{"formula": "LuTi3C3", "sg": "Cc", "xc": "r2SCAN", "average distance from the Ti site to its 3 nearest neighbors [Å]": 2.121}